Computed values

Calculations on the reaction SiH3N(CH3)2* → N(CH3)2* + SiH3* on Ru/Si-terminated CsCl-type RuSi(110) precovered with 12.3 O per nm² (periodic surface cell of 0.97 square nanometres) with RPBE//rev-vdW-DF2 (remark: the surface itself rearranges; counts from the reactant's rearranged layer; the top may be too high, as its layer is in a higher form than the reactant's; the search may have missed a lower arrangement of the layer; may include a further rebuilding of the surface) yield an apparent activation energy relative to the gas-phase reactant of 2.94 eV. With HSE06 hybrid DFT, we obtain for a carbon–chlorine defect pair (C_Si–Cl_C) in 4H-silicon carbide (ground-state configuration in each charge state) (remark: not checked against measurements) a variation in defect formation energy with Fermi level at the top of the valence band, charge state +3, isotropic volume change of -1.5% of 37 meV, a variation in defect formation energy with Fermi level at the top of the valence band, charge state +3, isotropic volume change of +1.5% of -41 meV, a strain-induced shift in formation energy under -2% in-plane biaxial strain on (001), q = +3, E_F = E_VBM of 408 meV, a strain-induced shift in formation energy under +2% in-plane biaxial strain on (001), q = +3, E_F = E_VBM of 46 meV, a ΔE_form (-1% strain, uniaxial stress ∥ [100], q = +3, E_F at VBM, most stable orientation) of 167 meV and a ΔE_form (+1% strain, uniaxial stress ∥ [100], q = +3, E_F at VBM, most stable orientation) of 28 meV. With r2SCAN+rVV10, we obtain for the reaction GeH3* → GeH2* + H* (decomposition of an adsorbed fragment; the group's H moves to a surface Si atom that is two bonds from its site) at the two atoms of one dimer (Si-GeH3 and Si-H) on otherwise clean silicon (001) surface with 2×1 periodicity and a single germanium atom immediately below the reaction site (2.36 nm² simulation cell) a ZPVE correction to the activation barrier of -0.04 eV. Calculations on EtOH adsorbed on AlN(10-10), with one OH on each top Al and one H on each top N (molecular adsorption, coverage 1.08 nm⁻²) with r2SCAN+rVV10 (remark: the surface is metastable, as it has a lower form) yield an adsorbate charge state from Bader charge analysis (net charge, electron gain negative) of -0.01 e and a VL shift upon adsorption of -0.23 eV. With r2SCAN+rVV10, we obtain for a C atom (bonded to H, 2 C and Co; one of 2 alike) of intact adsorbed CoCp2 on pristine cobalt (0001) substrate (adsorbed at an areal density of 1.19/nm²) (remark: partly dissociated, with a bond stretched by over 18%; at best metastable, as a reacted form is lower) a C–H bond length of 1.08 Å, a minimum bond distance r_min(C–C) of 1.42 Å, a d_max(C–C) of 1.43 Å, a C–Co bond length of 2.12 Å and a height above the topmost non-hydrogen atom of the adsorbate-free surface of 3.3 Å. With rev-vdW-DF2, we obtain for the band of the scissor of CH2 bonded to C and two Mo (one mode per cell) at the reacting site after the step Et* → CH2=CH2* + H* (earlier: Et is adsorbed alone) on pristine Mo(110) slab (slab model with a cell area of 1.1 nm²) (remark: such values missed their lab check in r2SCAN+rVV10; the product may have lower forms) a harmonic frequency of 1354 cm-1. Calculations on the step from cyclo[C(CH2)CHCHCHCH]* and O* (initial state) to cyclo[C(CH)CHCHCHCH]* and OH* (final state) on the Ir(100) facet with rev-vdW-DF2 yield a C–H distance in the transition state, breaking bond of 1.56 Å, a forming H-O bond distance at the TS of 1.12 Å, a ν_imag of the transition state (magnitude, slab frozen) of 903 cm-1, a net QTAIM charge on the adsorbate in the transition state of -0.77 e and a ZPE correction to E_a,fwd of -0.16 eV. With ωB97M-V//r2SCAN+rVV10, we obtain for the reaction Zr* + F* + Hdmae(g) → Zr(dmae)* + HF(g) (dmae = 2-dimethylaminoethoxide) at a top Zr atom (originally bonded to 6 F; already out on the surface, 6.4 Å from its lattice site) on fluorinated monoclinic ZrO2(-111), with 18.0 F per nm² (in a rebuilt form of the surface, 1.33 nm² cell) (remark: not checked against measurements; the surface has many rebuilt forms, and lower ones may exist; the surface is metastable, as it has a lower form) an energy change on ligand uptake of -1.08 eV. Calculations on vacancy-mediated carbon diffusion on the oxygen sublattice in ZrSiO4 (zirconium silicate) (space group No. 141) (path: the lowest for long-range travel, charge -2) with r2SCAN meta-GGA (remark: not checked against measurements) yield a ΔP_min, lowest principal value of the transition-state elastic dipole tensor less the orientational average of the ground-state one (P > 0 for expansion) of -25.5 eV, a middle principal value of the elastic dipole difference between the transition state and the orientational average of the ground state, positive for expansion of -15.2 eV and a highest principal value of the activation elastic dipole tensor (saddle point minus orientation-averaged ground state, positive for expansion) of 2.7 eV. Calculations on VN (vanadium nitride) (space group No. 225) ([111] tensile deformation with full transverse and shear relaxation) with r2SCAN meta-GGA (remark: in r2SCAN the structure is unstable, or nearly so, even before it's strained) yield a tensile stress (true) at 1% extension of 3.84 GPa, a tensile stress (true) at 2.5% extension of 9.26 GPa, a tensile stress (true) at 5% extension of 17.4 GPa, a tensile stress (true) at 7.5% extension of 24.3 GPa, a tensile stress (true) at 10% extension of 30.2 GPa and a tensile stress (true) at 12.5% extension of 36.5 GPa. With r2SCAN+rVV10//rev-vdW-DF2, we obtain for the reaction HCOOH* → CHOH* + O* on Rh(111) precovered with 1.3 acac per nm² (1.57 nm² cell, acac: acetylacetonate) (remark: the same calculation in rev-vdW-DF2 missed its lab check on clean surfaces' barriers; the barrier may be too high, as the path starts above the reactants' lowest state; the slab's lower magnetic state isn't used; the clean surface's value is doubtful; the clean surface's cell may differ in width) a coverage-induced shift of the transition-state energy from its clean-surface value, both relative to the gas phase of -0.09 eV. With optB88-vdW//rev-vdW-DF2, we obtain for Hf(NH)F2* dissociation to Hf(NH)F* + F* on the HfN(100) surface exposing both Hf and N (remark: this method puts whole depositions too far uphill) a reaction energy relative to isolated adsorbed species, without coadsorbate interactions of 0.01 eV.